We ran rev-vdW-DF2 on the Ru(CH2CHCHCH)/Ru(10-15) adsorption system and found that its net QTAIM charge on the adsorbate is -0.42 e, its work function change upon adsorption at one adsorbate per 1.35 nm² is -0.32 eV and its highest harmonic vibrational frequency of the adsorbate is 3067 cm⁻¹. We ran rev-vdW-DF2 on N adatom on Mo(110) and found that its net QTAIM charge on the adsorbate is -1.21 e, its work function change upon adsorption at one adsorbate per 1.12 nm² is 0.07 eV and its highest harmonic vibrational frequency of the adsorbate is 553 cm⁻¹.